| formula | space group | theory | formation energy [eV/atom] |
|---|---|---|---|
| VSe | P4/nmm | r²SCAN+rVV10 | -0.68 |
| LiBeH3 | P21 | DFT (r2SCAN) | -0.25 |
| NH2Se2Br2 | P-1 | r²SCAN+D4 | -0.11 |
| TbScS3 | R32 | DFT (r2SCAN) | -2.26 |
| SrMgSiO4 | Pnma | DFT (r2SCAN) | -3.14 |
| Ga3MoO6 | R-3 | r²SCAN+U | -2.09 |
| Ca2MnCrO6 | P21/c | r²SCAN+U | -2.59 |
| BaCr2Cl6 | Cmcm | DFT (PBE) | -1.49 |